DFT results

Q: What does PET-OMat-S (machine-learned potential) give for NiAuAgIn2 [P3m1] (-3% uniaxial strain along [11-20])?
A: The E(ε) − E(0) is 1.302 meV atom⁻¹ and the longitudinal stress in uniaxial tension (+) or compression (−) is -0.697 GPa.

Task: estimate the LDA result for VMgF<sub>5</sub> [#15] (at the lattice parameters of MgInF<sub>5</sub>).
Answer: maximum site-projected spin moment 1.871 μ_B

Task: estimate the PET-MAD-S 1.6 (machine-learned potential) result for Ir<sub>4</sub>Ta<sub>4</sub>LaBa<sub>3</sub> [#107].
Answer: heat of formation -0.41 eV per atom

Q: What does MS2 give for Sn<sub>4</sub>Ge<sub>3</sub>Si<sub>3</sub> [#44]?
A: The atomic volume is 26.4 Å^3/atom.

Q: What does GGA-PBEsol give for Co<sub>2</sub>CrGe [#123] (biaxially strained by +1.6% in the (110) plane)?
A: The atomic volume is 11.6 Å^3/atom.

Task: estimate the GLLB-SC result for B<sub>2</sub>PAs [#160] (biaxially strained by +2.4% in the (10-10) plane).
Answer: reciprocal of the direction-averaged inverse hole effective mass 0.259 m0

Q: What does r²SCAN give for Ga<sub>4</sub>Y<sub>5</sub> [#12]?
A: The atomic volume is 24.8 Å^3/atom.

Q: What does r²SCAN give for Sn6AlGaN2 [Amm2] (remark: doubtful)?
A: The DOS near E<sub>F</sub> (about ±0.2 eV) is 0.359 states/eV per atom.

Task: estimate the optPBE-vdW result for Bi<sub>4</sub>PbSnBe<sub>2</sub> [#82] (at the lattice parameters of Be<sub>2</sub>SnPbSb<sub>4</sub>).
Answer: DOS near E<sub>F</sub> (about ±0.2 eV) 0.144 states/eV per atom

Q: What does GGA-PBEsol give for RhRuTi<sub>4</sub> [#123]?
A: The atomic volume is 14.8 Å^3/atom.

Task: estimate the mBEEF result for Sr3Rh7Cu2 [R-3m] (at 2.5 GPa).
Answer: DOS near E<sub>F</sub> (about ±0.4 eV) 0.993 states/eV per atom

Q: What does r²SCAN-L give for Ru3CoAl4 [Cmmm]?
A: The atomic volume is 12.9 Å^3/atom.